Computed values

With RPBE on r2SCAN geometries, we obtain for a recoil event initiated on the gallium sublattice of InGaAs2 (indium gallium arsenide) (zinc blende with CuAu-type order, bonded to 4 As, 144-atom cell at 0 K, knock-on along [-0.75 1 0.93], 65° off the nearest bond, miss distance 2.0 Å at the In atom 3.6 Å ahead, one trajectory, 8.29 eV recoil) (remark: not checked against measurements) a stored energy E_stored of the displacement damage after structural relaxation of 3.88 eV.
Calculations on a recoiling N atom in GaN [P63mc] (wurtzite structure, bonded to 4 Ga, 192-atom cell at 0 K, kicked about 3° off [11-20], 38° from pointing at a bonded neighbour, on a line that passes 0.2 Å from the N atom 3.2 Å ahead, one trajectory after a recoil of 15.7 eV) with HSE06 on r2SCAN geometries (remark: not checked against measurements) yield a stored energy E_stored of the displacement damage after structural relaxation of 7.42 eV.
With RPBE on r2SCAN geometries, we obtain for a recoiling Sb atom in GaSb [F-43m] (bonded to 4 Ga, 144-atom cell at 0 K, kicked along [1 0.08 0.09], 55° from pointing at a bonded neighbour, on a line that passes 1.6 Å from the Ga atom 4.8 Å ahead, one trajectory after a recoil of 13.1 eV) (remark: not checked against measurements; the atoms were still rearranging at a trajectory's end) a stored energy E_stored of the displacement damage after structural relaxation of 1.25 eV.
Calculations on a recoiling W atom in WSe2 (2H polytype, bonded to 6 Se, 150-atom cell at 0 K, at r2SCAN+rVV10's lattice, kicked along [0.69 0.31 -1 -0.51], 31° from pointing at a bonded neighbour, on a line that passes 1.3 Å from the Se atom 2.2 Å ahead, one trajectory after a recoil of 27.1 eV) with HSE06 on r2SCAN geometries (remark: not checked against measurements) yield a stored energy E_stored of the displacement damage after structural relaxation of 9.86 eV.